Relaxed structures from a DFT study of F on O's site next to Mg on Al's site in Al2O3 (C2/m); on the O site with 3 Al at a mean 1.83 Å and the Al site with 6 O at a mean 1.93 Å

They can include metastable forms, forms that only their symmetry keeps from distorting, and reference structures, such as a clean host or a free molecule. Many lattices were held, and may come from another functional. Learned potentials proposed many of the starting structures, and made any amorphous part.

A supercell with the defect (75 Al, 1 F, 1 Mg and 113 O atoms, charge -1, net moment 1 μB), relaxed in HSE06:
190
Lattice="1.3533 11.64 -5.4554 -10.4556 5.82 -5.4297 3.1978 7.275 10.8979" pbc="T T T"
Al -8.44 14.551 -9.27
Al -8.426 17.457 -9.274
O -8.047 11.648 -7.557
O -8.046 14.553 -7.563
O -8.031 17.473 -7.566
Al -5.228 13.08 -7.051
Al -5.222 15.997 -7.066
O -4.284 11.629 -6.761
O -4.297 14.536 -6.768
Al -2.462 14.534 -6.466
Al -8.337 10.187 -6.427
Al -8.359 13.101 -6.419
Al -8.344 16.013 -6.429
O -6.506 10.175 -5.804
O -0.605 11.634 -5.818
O -6.516 13.092 -5.806
O -6.512 16.007 -5.816
O -6.505 18.923 -5.811
O -8.492 8.723 -5.062
O -2.595 10.182 -5.083
O -8.483 11.625 -5.069
O -2.593 13.084 -5.086
O -8.491 14.56 -5.072
O -2.595 15.965 -5.082
Al -6.658 5.81 -4.451
Al -0.759 10.177 -4.455
Al -0.755 13.063 -4.457
Al -6.66 8.723 -4.441
Al -6.663 11.639 -4.445
Al -6.668 14.553 -4.45
Al -6.662 17.465 -4.449
Al -6.654 20.382 -4.446
O -4.82 8.723 -4.129
O 1.084 10.189 -4.13
O -4.825 11.643 -4.135
O 1.094 13.089 -4.139
O -4.828 14.545 -4.126
O -4.83 17.448 -4.131
Al -3.883 7.27 -3.831
Al -3.896 10.185 -3.843
Al -3.888 13.094 -3.839
Al -3.893 15.998 -3.838
O -6.973 4.356 -3.317
O -6.971 7.268 -3.31
O -1.059 8.731 -3.326
O -6.965 10.181 -3.311
O -1.064 11.633 -3.319
O -6.971 13.097 -3.314
O -1.036 14.531 -3.35
O -6.973 16.011 -3.317
O -6.962 18.921 -3.309
O -6.965 21.822 -3.293
O -3.512 4.348 -2.13
O -3.47 7.27 -2.131
O -3.509 10.205 -2.147
O -3.492 13.106 -2.134
O -3.48 16.014 -2.131
O -3.581 18.909 -2.123
Al -0.671 5.816 -1.605
Al -6.56 7.272 -1.601
Al -0.667 8.759 -1.615
Al -6.573 10.188 -1.598
Al -0.657 11.671 -1.611
Al -6.565 13.102 -1.608
Al -0.656 14.616 -1.63
Al -6.594 16.004 -1.603
Al -6.564 18.915 -1.599
Al -6.566 21.827 -1.589
Al -0.705 17.63 -1.537
O 0.282 4.364 -1.319
O -5.64 5.806 -1.33
O 0.247 7.285 -1.304
O -5.635 8.734 -1.332
O 0.283 10.213 -1.337
O -5.643 11.649 -1.323
O 0.269 13.139 -1.334
O -5.64 14.56 -1.322
O 0.243 16.107 -1.349
O -5.654 17.448 -1.302
O -5.648 20.374 -1.287
Al -3.793 5.823 -0.98
Al -3.785 8.738 -0.992
Al -3.8 11.644 -0.997
Al 2.111 13.11 -0.998
Al -3.794 14.558 -0.989
Al -3.81 17.461 -0.979
Al -3.797 20.368 -0.985
O -1.947 2.863 -0.398
O -1.968 5.702 -0.394
O -1.976 8.85 -0.435
O -1.954 11.68 -0.376
O -1.951 14.566 -0.375
O -7.85 10.177 -0.336
O -7.829 13.099 -0.331
O -1.99 17.433 -0.285
O -4.023 7.251 0.33
O -3.968 10.232 0.34
O 1.963 11.656 0.36
O -3.949 13.116 0.364
O 1.957 14.562 0.362
O -3.961 15.995 0.375
O -3.965 18.912 0.388
O -3.957 21.832 0.383
Al -2.067 4.257 0.866
Mg -2.103 7.348 0.99
Al -2.106 10.223 0.976
Al -7.999 11.633 1.032
Al -2.103 13.114 0.985
Al -2.116 16.013 1.01
Al -2.134 18.913 1.018
O -0.256 4.366 1.323
O -6.173 8.747 1.332
O -0.243 10.19 1.315
O -6.163 11.64 1.346
O -0.257 13.102 1.317
O -6.17 14.551 1.345
O -0.264 16.007 1.33
O -6.175 17.462 1.347
O -0.281 18.904 1.34
O -6.18 20.373 1.347
O -0.183 7.263 1.408
Al 0.673 2.906 1.616
Al 0.711 5.812 1.638
Al -5.259 7.279 1.608
Al 0.692 8.735 1.639
Al -5.211 10.186 1.625
Al 0.673 11.644 1.616
Al -5.229 13.096 1.622
Al 0.671 14.554 1.614
Al -5.239 16.008 1.626
Al 0.677 17.46 1.607
Al -5.247 18.918 1.634
F -2.443 5.562 2.118
O -2.491 8.924 2.142
O -2.409 11.687 2.12
O -2.413 14.557 2.133
O -2.44 20.364 2.149
O -2.444 17.456 2.165
O 1.054 2.928 3.326
O 1.158 5.801 3.336
O 1.164 8.757 3.332
O -4.865 10.19 3.343
O 1.067 11.636 3.326
O -4.837 13.096 3.332
O 1.066 14.543 3.322
O -4.84 16.005 3.335
O 1.067 17.453 3.32
O 1.054 20.356 3.308
Al -2.07 8.617 3.8
Al -2.009 11.581 3.826
Al -2.012 14.522 3.84
Al -2.014 17.443 3.855
O -1.089 10.121 4.137
O -1.085 13.063 4.131
O -6.976 14.545 4.148
O -1.08 15.985 4.133
O -0.917 7.305 4.222
O -6.99 11.644 4.157
Al 0.755 18.907 4.448
Al 0.749 4.391 4.467
Al 0.851 7.285 4.455
Al 0.741 10.171 4.464
Al -5.143 11.637 4.469
Al 0.755 13.084 4.458
Al -5.136 14.546 4.467
Al 0.76 15.997 4.455
O -3.334 8.737 5.127
O 2.598 10.2 5.096
O -3.308 11.633 5.082
O 2.593 13.096 5.079
O -3.307 14.544 5.087
O 2.59 16.007 5.08
O 0.641 5.805 5.846
O 0.601 11.641 5.824
O -5.293 13.092 5.83
O 0.606 14.546 5.819
O 0.644 8.748 5.85
Al -3.468 10.169 6.443
Al 2.441 11.64 6.438
Al 2.439 14.546 6.445
Al 2.448 8.739 6.457
O -1.629 10.176 6.783
O -1.624 13.094 6.774
Al -0.69 8.721 7.046
Al -0.698 11.632 7.062
O 2.143 7.276 7.589
O 2.144 10.193 7.585
O 2.138 13.093 7.58
Al 2.538 7.275 9.293
Al 2.562 10.181 9.274
